According to HSE06, a Si dangling bond (backed by three Si, a centre of the Pb family) near the interface of SiO2 on Si(110) (model 2) (2.2 Å into the Si from interface 2) (remark: one site in one model) has a net spin magnetic moment in charge state 0 of 1 μB, a d(Si–Si), shortest bond of the Si atom, q = 0 of 2.266 Å, a q_IAO(Si), charge state 0 of -0.01 e and a largest Hirshfeld-projected spin on any one atom, an Si atom, charge state 0 of 0.54 μB.
According to RPBE-D3(0) on r²SCAN+rVV10 geometries, one O2 molecule on free-standing monolayer 1H-WS2 with two S vacancies, one in each face and as close as they can be (in the physisorbed state) (remark: the molecule can also react with the sheet) has a total spin moment Ms of 2 μB.
According to HSE06, V_O + N near the interface of a-SiO2 on a-InGaZnO4 (model 2) (in the amorphous InGaZnO4, 1.3 Å away from interface 2) (remark: one site in one model; the passivant doesn't stay bonded at the defect) has a net spin magnetic moment in charge state +4 of 1 μB, a shortest bond length of the N atom, to O, charge state +4 of 1.143 Å, a q_IAO(N), charge state +4 of 0.17 e and a largest Hirshfeld-projected spin on any one atom, an N atom, charge state +4 of 0.52 μB.
According to HSE06-D3(BJ) on r²SCAN+rVV10 geometries, a single F atom on a pristine freestanding h-BN monolayer (in the landing configuration) has a total spin moment Ms of 1 μB and a calculated Γ-point band gap (72-atom sheet supercell) of 0.39 eV.
At the HSE06 level, a Si dangling bond (backed by three C) with added O near the interface of SiO2 on the polar faces of 4H-SiC (0.8 Å into the 4H-SiC from interface 1, the Si face, (0001), of 4H-SiC against SiO2) (remark: one site in one model; the passivant also bonds to other atoms) shows a net spin magnetic moment in charge state -1 of 0.00 μB, a shortest bond length of the O atom, to Si, charge state -1 of 1.599 Å and a q_IAO(O), charge state -1 of -0.91 e.
At the HSE06 level, an In dangling bond (backed by two As and one O) with added F near the interface of HfO2 on In-terminated InAs(001) (depth 0.2 Å in InAs from interface 1, upper cation-terminated InAs(001)/HfO2 interface) (remark: one site in one model; the passivant also bonds to other atoms) shows a net spin magnetic moment in charge state 0 of 0.00 μB, a shortest bond length of the F atom, to In, charge state 0 of 2.178 Å and a q_IAO(F), charge state 0 of -0.56 e.
At the HSE06 level, Si on Te's site in free-standing monolayer 2H-MoTe2 (remark: such sites, shapes and spins missed their lab check) shows a N_↑ − N_↓ (q = +1) of 1 μB, a nearest-neighbor Si–Mo distance in charge state +1 of 2.42 Å, a Bader charge of the Si atom in charge state +1 of 0.20 e, a N_↑ − N_↓ (q = 0) of 0.0 μB, a nearest-neighbor Si–Mo distance in charge state 0 of 2.42 Å and a Bader charge of the Si atom in charge state 0 of 0.22 e.
According to HSE06, a single oxygen vacancy flanked by 2 N that substitute for 2 O, near the interface of amorphous Al2O3 on amorphous InGaZnO4 (in the amorphous Al2O3, 1.2 Å away from interface 1) (remark: one site in one model) has a net spin magnetic moment in charge state +2 of 2 μB and a largest Hirshfeld-projected spin on any one atom, an N atom, charge state +2 of 0.81 μB.
At the HSE06 level, oxygen-vacancy–chlorine complex near the interface of an amorphous HfO2 film on amorphous In3GaZn2O8 (in the amorphous In3GaZn2O8, 0.5 Å away from interface 1) (remark: one site in one model) shows a net spin magnetic moment in charge state +1 of 0.00 μB, a shortest bond length of the Cl atom, to Zn, charge state +1 of 2.235 Å and a q_IAO(Cl), charge state +1 of -0.37 e.
According to HSE06, V_O defect in the interface region of a-Al2O3 on a-InGa3Zn2O8 (z = 1.6 Å into a-InGa3Zn2O8 (z = 0 at interface 2), bonding neighbors: 1 Ga, 2 Zn) (remark: one site in one model) has a net spin magnetic moment in charge state +1 of 1 μB, a closest Zn–Zn distance across the vacancy at charge +1 of 2.63 Å and a largest Hirshfeld-projected spin on any one atom, an Zn atom, charge state +1 of 0.21 μB.
According to r2SCAN, a single Mo interstitial in amorphous SiOₓ, x = 1.5 (in the +1 charge state, mean over the most stable site of each cell) (remark: the glass is a bond-switching model) has a total magnetization of 3 μB.
At the HSE06 level, the H interstitial near the interfaces of a HfO2/SiO2/Si(110) gate stack (2.7 Å into the amorphous SiO2 from interface 3, the second interface of SiO2 with HfO2, bonded to 1 O at charge +1, bonded to 1 Hf at charge -1) (remark: one site in one model; its depth differs with its charge) shows a net spin magnetic moment in charge state +1 of 0.00 μB, a shortest bond length of the H atom, to O, charge state +1 of 0.968 Å and a q_IAO(H), charge state +1 of 0.41 e.
At the HSE06-D3(BJ) on r²SCAN+rVV10 geometries level, a single boron atom on a perfect, unsupported hexagonal SiO2 double layer (translocation transition state) shows a total spin moment Ms of 1 μB and a calculated Γ-point band gap (84-atom sheet supercell) of 2.24 eV.
According to r²SCAN+rVV10, one He atom on free-standing pristine monolayer 1T-HfS2 (translocation transition state) (remark: bonds of the sheet break open) has a total spin moment Ms of 0.00 μB.
At the HSE06 level, an adatom of Ru on free-standing monolayer 2H-WSe2 (remark: the same atoms are lower as another defect; such sites, shapes and spins missed their lab check) shows a N_↑ − N_↓ (q = +1) of 3 μB, a nearest-neighbor Ru–Se distance in charge state +1 of 2.49 Å, a height of ruthenium above the surface atomic plane of the 2D layer (charge state +1) of 1.51 Å, a Bader charge of the Ru atom in charge state +1 of 0.46 e, a N_↑ − N_↓ (q = 0) of 2 μB and a nearest-neighbor Ru–Se distance in charge state 0 of 2.38 Å.
At the HSE06 level, C substituting for Se in free-standing monolayer 1T-HfSe2 (remark: a carrier spreads over the cell; such sites, shapes and spins missed their lab check) shows a N_↑ − N_↓ (q = -1) of 1 μB, a nearest-neighbor C–Hf distance in charge state -1 of 2.06 Å and a Bader charge of the C atom in charge state -1 of -1.75 e.
At the HSE06 level, substitutional Zr on the Mo site next to Se vacancy in freestanding 2H-MoSe2 monolayer (remark: the spin is unsure; such sites, shapes and spins missed their lab check) shows a N_↑ − N_↓ (q = +1) of 3 μB and a N_↑ − N_↓ (q = 0) of 2 μB.
At the HSE06 level, a N3≡Ga• dangling bond near the SiO2/Al0.25Ga0.75N polar-face interfaces (0.6 Å inside Al0.25Ga0.75N from interface 1, where its (0001) metal face meets SiO2) (remark: one site in one model) shows a net spin magnetic moment in charge state -1 of 0.00 μB, a shortest bond length of the Ga atom, to N, charge state -1 of 2.174 Å and a q_IAO(Ga), charge state -1 of 0.30 e.
According to HSE06, oxygen-vacancy–nitrogen complex near the interface of an amorphous Al2O3 film on amorphous In3GaZn2O8 (in the amorphous In3GaZn2O8, 6.7 Å away from interface 2) (remark: one site in one model) has a net spin magnetic moment in charge state +2 of 1 μB, a shortest bond length of the N atom, to O, charge state +2 of 1.335 Å, a q_IAO(N), charge state +2 of -0.29 e and a largest Hirshfeld-projected spin on any one atom, an N atom, charge state +2 of 0.64 μB.
At the rev-vdW-DF2 on r²SCAN+rVV10 geometries level, a single NO molecule interacting with a perfect freestanding hexagonal SiO2 bilayer (in its well within the opening) shows a total spin moment Ms of 1 μB.
At the r²SCAN+rVV10 level, one S atom on free-standing monolayer h-BN with a divacancy (in the landing configuration) (remark: bonds of the sheet break open) shows a total spin moment Ms of 0.00 μB.
According to HSE06, an N dangling bond (backed by three Ga) with added H near the interface of SiO2 on the polar faces of GaN (1.1 Å deep in GaN, interface 2, N-face (000-1) GaN/SiO2) (remark: one site in one model) has a net spin magnetic moment in charge state 0 of 0.00 μB.
At the HSE06 level, an N-vacancy defect near the interface of pseudomorphically strained Al0.25Ga0.75N on GaN(0001) (6.1 Å inside Al0.25Ga0.75N, measured from interface 1 with the Ga-polar (0001) face of GaN, bonded to 1 Al and 3 Ga) (remark: one site in one model) shows a net spin magnetic moment in charge state +1 of 0.00 μB and a closest Ga–Ga distance across the vacancy at charge +1 of 3.17 Å.
At the HSE06 level, a V_O–H complex near the Si(001)/HfO2 interface (0.3 Å into the amorphous HfO2 from interface 1, the upper (001) face of Si against HfO2) (remark: one site in one model; the passivant doesn't stay bonded at the defect) shows a net spin magnetic moment in charge state +3 of 0.00 μB, a shortest bond length of the H atom, to O, charge state +3 of 0.966 Å and a q_IAO(H), charge state +3 of 0.41 e.
According to HSE06, a Ga dangling bond (backed by three N) with added OH near the interface of Al2O3 on Al0.25Ga0.75N(0001) (0.8 Å into the Al0.25Ga0.75N from interface 1, the Ga face, (0001), of Al0.25Ga0.75N against Al2O3) (remark: one site in one model; the passivant also bonds to other atoms) has a net spin magnetic moment in charge state 0 of 0.00 μB.
According to HSE06, O vacancy with 2 added H atoms near the amorphous HfO2/amorphous InGaZnO4 interface (in the amorphous HfO2, 0.0 Å away from interface 1) (remark: one site in one model; the passivant doesn't stay bonded at the defect; its depth differs with its charge) has a net spin magnetic moment in charge state +4 of 0.00 μB.
At the rev-vdW-DF2 on r²SCAN+rVV10 geometries level, one H2 molecule on free-standing graphene with a single C vacancy (dissociated and chemisorbed) (remark: one such state, which may not be the lowest) shows a total spin moment Ms of 2 μB.
At the HSE06 level, an N vacancy near the interface of Si3N4 on polar GaN surfaces (amorphous Si3N4 on GaN(0001) (Ga face), interface no. 1, 5.1 Å from the interface into the Si3N4, site with 3 Si nearest neighbours) (remark: one site in one model) shows a net spin magnetic moment in charge state 0 of 1 μB, a closest Si–Si distance across the vacancy at charge 0 of 2.30 Å and a largest Hirshfeld-projected spin on any one atom, an Si atom, charge state 0 of 0.53 μB.
At the HSE06 level, Cr on Mo's site beside O on S's site in free-standing monolayer 2H-MoS2 (remark: may be a broken-symmetry spin state; such sites, shapes and spins missed their lab check) shows a N_↑ − N_↓ (q = +1) of 1 μB, a N_↑ − N_↓ (q = 0) of 0.0 μB and a N_↑ − N_↓ (q = -1) of 1 μB.
According to HSE06, Te_W point defect in suspended monolayer 2H-WTe2 (remark: the spin is unsure; may be a broken-symmetry spin state; such sites, shapes and spins missed their lab check) has a N_↑ − N_↓ (q = 0) of 0.0 μB.
At the HSE06 level, oxygen-vacancy–nitrogen complex near the interface of an amorphous HfO2 film on amorphous InGaZn4O7 (in the amorphous HfO2, 0.2 Å away from interface 1) (remark: one site in one model) shows a net spin magnetic moment in charge state +2 of 1 μB, a shortest bond length of the N atom, to O, charge state +2 of 1.366 Å, a q_IAO(N), charge state +2 of -0.51 e and a largest Hirshfeld-projected spin on any one atom, an N atom, charge state +2 of 0.59 μB.
According to HSE06, interstitial hydrogen near the interface between amorphous Al2O3 and bixbyite In2O3(001) (4.9 Å inside a-Al2O3 from interface 2, coordinated by 1 O (q = +1) or 2 Al (q = -1)) (remark: one site in one model) has a net spin magnetic moment in charge state 0 of 1 μB, a q_IAO(H), charge state 0 of 0.08 e and a largest Hirshfeld-projected spin on any one atom, an H atom, charge state 0 of 0.61 μB.